| Formula | Space group | Method | Remark | Heat of formation [eV per atom] |
|---|---|---|---|---|
| STeTi | P2/m, no. 10 | HSE | doubtful: it includes the strain energy of another functional's geometry | -1.14 |
| LiBi4Nb3O14 | C2/c | r²SCAN | - | -2.20 |
| Cu2GeMgTe4 | I-4, no. 82 | MACE-MPA-0+D3(BJ) (machine-learned potential) | - | -0.19 |
| CaLaMg2 | Fm-3m, no. 225 | SevenNet-0 (machine-learned potential) | - | -0.10 |